formula  space group  system  theory  remark  result
ZnFeF4(010)  Cmmm  outermost layer F, subsurface ZnFeF2, from the bulk band edges  HSE06  -  ionization energy 5.91 eV
GaGeTe  R-3m  (0001) surface, ending in Te over Ga, from the bulk band edges  HSE06  -  ionization energy 4.70 eV
BaSrPdGa  R3m  -  r2SCAN+rVV10  -  theoretical layer band gap 0.00 eV
zinc gallate(011)  Imma  outermost layer half a plane of Zn2Ga, subsurface O, from the bulk band edges  r²SCAN  -  ionization energy 5.58 eV
C15 Laves phase CeIr2(111)  -  outermost layer half a plane of Ir, subsurface Ce  r²SCAN  -  moment within spheres of topmost atoms (Ce) 0.94 μB
octalithium plumbate  R-3  Li_Pb center  r2SCAN with HSE06 band edges  -  zero phonon line (electron capture at charge -2) 1.41 eV; relaxation energy (electron capture at charge -2) 1.10 eV; mean phonon energy (electron capture at charge -2) 68 meV; lower bound on the Huang Rhys factor (electron capture at charge -2) 16.1; classical barrier to nonradiative capture (electron capture at charge -2) 0.02 eV
silicon carbide  -  vacancy-assisted diffusion of substitutional P on Si sites, 3C, charge state +1  CCSD(T) embedded in RPA+  In r2SCAN the search met a form with two or more host atoms on other elements' sites, 3.4 eV under the path's top; The program warned of excitonic_instability at the lowest form or on the highest hop, so an electronic state may not be the lowest; At the highest saddle the closed shell isn't the lowest electronic state; If the spin changes on the way, to 2 unpaired electrons, the barrier in r2SCAN could be as low as 5.68 eV; If the spin changes on the way, to 2 unpaired electrons, the barrier in HSE06 could be as low as 6.40 eV; HSE06's gap at that k-point is only 0.21 eV in one structure, and the RPA is unsure at small gaps; HSE06's own value at that k-point differs by 0.35 eV from that with the cell's usual sampling, so the defect's levels disperse or its state differs; The program warned of excitonic_instability and gap_may_close; The region's orbitals weren't clearly set apart from the rest in both structures, so the two regions may not be alike; this method missed its lab check  migration barrier (in all three dimensions) 6.80 eV
Ba4InO  Cmcm  (010) surface, ending in 2 Ba over In  r2SCAN+rVV10  -  cleavage energy 50.2 meV/Å²; tensile surface stress averaged over directions 0.6 N/m